the electron-attachment-induced fragmentation of vapor-phase CF$_3$COOH into CF$_3$CO$_2$⁻ and neutral H (parent molecule: trifluoroacetic acid) was studied in CCSD(T)//ωB97X-D3(BJ) (remark: not checked against measurements), where its thermodynamic threshold (T = 0 K) equals 0.39 eV. ZrO$_2$ in the polar orthorhombic Pca2_1 structure doped with Sn at 3.12% of cation sites and containing uncompensated O vacancies at 3.12% of O sites (0 GPa, Zr$_{31}$SnO$_{62}$ quasirandom supercell, single configuration) was studied in r²SCAN+rVV10, where its Bader charge of Sn (average) equals 0.59 e, its Bader charge of Zr (average) equals 2.67 e and its Bader charge of O (average) equals -1.35 e. The reaction O-[C8H11O2Si]* + Hf(NMe2)4 → O-Hf(NMe2)3* + [C8H11O2Si]NMe2* (Hf(NMe2)4 = tetrakis(dimethylamido)hafnium) at a full inhibitor layer of trimethoxy(phenyl)silane (bound by SiPh(OMe)3 + H* → SiC8H11O2* + CH4O; 2.5 per nm²), less one molecule per cell, on amorphous HfO2 with 6.7 OH per nm² (1.19 nm² cell) was studied in r²SCAN+rVV10 (remark: not checked against measurements; an unconfirmed saddle; one patch of a glass that a learned potential made; the reference layer relaxed to a lower form), where its energy of the transition state with respect to the separated reactants equals 0.29 eV and its activation barrier relative to the adsorbed state equals 1.26 eV. the elementary step MoOCl$_4$* + Al* → MoOCl$_3$* + AlCl* on Mo(321) was studied in r²SCAN+rVV10//rev-vdW-DF2 (remark: the same calculation in rev-vdW-DF2 missed its lab check; the path may rise further; only an estimate, as no saddle converged; further bonds break past the saddle), where its E$_a$ relative to separately adsorbed reactants equals 0.30 eV. Within r²SCAN+rVV10, Nb/N co-substituted polar orthorhombic HfO$_2$, Nb at 6.25% of the cation sublattice and N at 3.12% of the anion sublattice (0 GPa, Hf$_{30}$Nb$_2$O$_{62}$N$_2$ quasirandom supercell, single configuration) is found to have an average clamped static dielectric constant of 22.3, a static dielectric constant along the long a axis at fixed strain of 19.3, a clamped static relative permittivity along b of 24.2 and an ε$_{cc}$(0) at fixed strain, c being the polar axis of 23.4. Ta/N co-substituted polar orthorhombic HfO$_2$, Ta at 6.25% of the cation sublattice and N at 3.12% of the anion sublattice (fully relaxed at zero stress, one Hf$_{30}$Ta$_2$O$_{62}$N$_2$ special quasirandom structure, uniform switching path that exchanges the polar and spacer layers) was studied in PBEsol (remark: not checked against measurements), where its polarisation switching barrier equals 84.0 meV per formula unit, its energy difference between the reversed and initial states at fixed dopant positions equals 10.1 meV per formula unit and its spontaneous polarisation along c, taken as half the switched charge equals 55.3 μC cm⁻². Within r²SCAN on r²SCAN+rVV10 geometries, the reaction Si-O + HCl → Si-Cl + H-O of one molecule with one Si-O bond in OSG (SiCOH) with a Si-CH$_2$-Si to Si-O-Si ratio of 1:3 (Si$_{32}$C$_{16}$O$_{48}$H$_{32}$ cell) (one typical bond, r = 1.62 Å, θ(Si–O–Si) = 144°, nearest neighbors of attacked Si: 4 O, of leaving O: 2 Si) (remark: not checked against measurements; the glass is a bond-switching model) is found to have a pre-reactive complex energy relative to the separated reactants (free molecule and empty glass) of -0.10 eV. Within rev-vdW-DF2, SiCl* + H* → HCl* + Si* on Cu(111) (remark: this method missed its lab check; only an estimate, as no saddle converged) is found to have an E$_a$ relative to separately adsorbed reactants of 1.46 eV. Within r2SCAN, O interstitial in amorphous Ga-Zn-O (Ga:Zn = 5:1) (at a site where it rests at charge 0 as a peroxide ion, with O bonded to Ga at 1.90 Å, and O bonded to Ga at 1.92 Å, Ga at 2.01 Å) (remark: a learned potential made the glass; not checked against measurements, and a related check on crystals missed; a single hole may be bound too weakly; one site in one model) is found to have an effective electron correlation energy (U) of -0.19 eV. Within PBE0-D3(BJ)/SMD//B3LYP-D4, aqueous-phase scission of the aluminum–oxygen bond in AlF$_2$(H$_2$O)-OAl(OH)$_2$(H$_2$O) (a molecular model for Al$_2$O$_3$) by H$_2$O$_2$ (whose oxygen–oxygen bond stays intact) (microsolvated by 3 extra waters, 1 mol/L etchant, metal binds the entering ligand first) (remark: this method missed its lab check; includes the metal's uptake of water; the metal may hold too few waters; forms with a further bridge, which can be much lower, were left out) is found to have a relative Gibbs energy of the pre-reactive complex (25 °C, separated reactants as zero) of -14.5 kJ mol⁻¹, a Gibbs energy of activation Δ‡G for TS1 measured from the isolated reactants (formation of the Al-O bond, 25 °C) of 4.1 kJ mol⁻¹, a G$_{rel}$ of the 1st intermediate (intact bond, new metal-bound group other than H2O, T = 25 °C, referenced to separated reactants) of -1.7 kJ mol⁻¹, a relative Gibbs energy of TS2 (2 H transfers, 25 °C, separated reactants = 0) of 4.6 kJ mol⁻¹, a free energy of intermediate 2, with the bond unbroken and a new non-aqua ligand on the metal centre, relative to the isolated reactants at 25 °C of 4.6 kJ mol⁻¹ and a free energy of the third transition state (Al-O bond breaking) with respect to the isolated reactants at 25 °C of 34.0 kJ mol⁻¹. the process NH$_3$ + Ti(OH)$_3$(OTi(OH)$_3$) → Ti(OH)$_3$(NH$_2$) + Ti(OH)$_4$ in the aqueous phase (non-ionized species at 1 mol·L⁻¹ in pure water, solvent not modeled explicitly) was studied in ωB97M-V/C-PCM//B3LYP-D4 (remark: checked against only a few measurements), where its G(products) − G(reactants) at 25 °C equals 36.4 kJ mol⁻¹. A Si atom (bonded to 4 O at 1.61 to 1.63 Å; 4.9 Å from the defect's centre; 5.0 Å into the amorphous SiO2 from the interface) at a Si dangling bond (backed by three O) (charge 0; spin moment 1 μB; 4.3 Å into the amorphous SiO2 from the interface) in a stack of SiO2 on Si0.75Ge0.25(110) strained to Si was studied in HSE06 (remark: one small model of the interface), where its q_Si (IAO, ground state) equals 1.84 e. Ti incorporated on the Zn sublattice in zinc selenide was studied in r2SCAN, where its shortest Ti–Se separation, defect charge +1 equals 2.50 Å, its titanium displacement from the lattice site in the +1 charge state equals 0.06 Å, its shortest Ti–Se separation, defect charge 0 equals 2.56 Å and its titanium displacement from the lattice site in the 0 charge state equals 0.04 Å. the reaction Si2H6* → 2 SiH3* on Si-terminated tetragonal MoSi2(112) precovered with 12.1 O per nm² (1.24 nm² of surface per periodic cell) was studied in harmonic transition-state theory on rev-vdW-DF2 (remark: this method missed its lab check on clean surfaces' barriers; the surface itself rearranges; the layer has a lower arrangement that the search missed; the layer rearranges into a lower form than its reference; may include a further rebuilding of the surface; only an estimate, as no saddle converged), where its log10 of the forward rate coefficient in s⁻¹ at 200 °C equals -10.3, its log10 of the forward rate coefficient in s⁻¹ at 300 °C equals -6.5, its log10 of the forward rate coefficient in s⁻¹ at 400 °C equals -3.8 and its lg(k$_{rev}$/s⁻¹) at 300 °C, site-normalised, unit coverages equals -3.0. WO$_2$Br$_2$(ads) → WO$_2$Br(ads) + Br(ads) on the W(110) surface was studied in harmonic transition-state theory on r²SCAN+rVV10//rev-vdW-DF2 (remark: the same calculation in rev-vdW-DF2 missed its lab check on barriers), where its lg(k$_{rev}$/s⁻¹) at 300 °C, site-normalised, unit coverages equals 6.5 and its log10 of the reactive sticking probability at 300 °C equals 0.0. Within ωB97M-V/SMD//B3LYP-D4, the intermediate in the aqueous cleavage of the Si-C bond of SiF3-CH3 (a cluster model of a low-k organosilicate) by OH⁻ (1 further explicit water, etchant at 1 mol/L, associative path; at this point: adduct) is found to have a Wiberg bond index (WBI) for the Si-C bond to the departing group of 0.76, an intrinsic atomic orbital partial charge on the central silicon atom of 1.92 e, a charge of the departing C atom in the intrinsic atomic orbital basis of -0.94 e and a bond order (Wiberg) of the new Si–O linkage of 0.68.